Within DFT-LDA, CsTiTeSe in No. 9 is found to have a magnetic moment of 0.2 μB/atom.
A (110) slab of MnCoPtGa in No. 216 (film thickness 6.3 Å) was studied in HSE06 hybrid DFT, where its magnetic moment equals 1.5 μB/atom.
A (010) slab of samarium oxide fluoride in No. 62 (film thickness 7.4 Å) was studied in DFT (PBEsol), where its magnetic moment equals 1.7 μB/atom.
A (100) slab of GdCu2Si2 in No. 139 (film thickness 7.9 Å) was studied in DFT (PBEsol), where its magnetic moment equals 1.4 μB/atom.
MnFe3Se4F4 in No. 156 was studied in rev-vdW-DF2, where its magnetic moment equals 1.0 μB/atom.
A (100) slab of TbRu2P2 in No. 139 (film thickness 6.0 Å) was studied in r2SCAN meta-GGA, where its magnetic moment equals 1.2 μB/atom.
Within HSE06 hybrid DFT, a (100) slab of Fe6Ga2Al in No. 12 (film thickness 3.9 Å) (remark: doubtful: the cells may differ in a second way, such as a distortion that only some of them made, so their differences needn't come from the stated change) is found to have a magnetic moment of 2.0 μB/atom.
A thin film exposing the (101) face of V8Pt (approximately 11 Å thick, {310} in cubic notation, with chromium replacing the outermost vanadium) was studied in r2SCAN meta-GGA (remark: doubtful), where its magnetic moment equals 0.3 μB/atom.
Within DFT (PBEsol), a (110) slab of FeCo2Pt5Ni2 in No. 10 (film thickness 6.9 Å) is found to have a magnetic moment of 1.0 μB/atom.
A (001) slab of Cr4SnS8 in No. 216 (film thickness 10.0 Å) was studied in HSE06 hybrid DFT, where its magnetic moment equals 0.9 μB/atom.
A thin film exposing the (10-10) face of Mg6MnGa2 (with a thickness of about 14 Å, orientation given in the ordered crystal's own axes) was studied in DFT (PBEsol) (remark: not the ground state), where its magnetic moment equals 0.4 μB/atom.
A thin film exposing the (100) face of Fe3Ir8 (approximately 8 Å thick, {510} in cubic notation, with platinum replacing the outermost iridium) was studied in HSEsol, where its magnetic moment equals 1.1 μB/atom.